Within rev-vdW-DF2, Ru(C2H5)* on Ru(0001) is found to have a shortest bond from adsorbate Ru to surface Ru of 2.35 Å, a longest Ru-C bond length within the adsorbate of 2.40 Å, a longest C-H bond length within the adsorbate of 1.18 Å, a C-C bond length within the adsorbate of 1.49 Å and a Ru-H bond length within the adsorbate of 1.93 Å.